Computed values

clean GaAs(110), strained by +3.0% in its plane, neutral Si atom on Ga's site, 1.44 nm² cell | rev-vdW-DF2//r2SCAN+rVV10 (remark: r2SCAN+rVV10 missed its lab check; includes a rearrangement of the surface) | segregation energy from the 6th to the 3rd atomic layer, negative if favorable -0.20 eV
Cl-covered Ge(110), neutral Se atom on Ge's site, 1.36 nm² cell | rev-vdW-DF2//r2SCAN+rVV10 (remark: r2SCAN+rVV10 missed its lab check; includes a rearrangement of the surface; includes the strain of a crowded layer) | segregation energy from the 6th to the 3rd atomic layer, negative if favorable -0.55 eV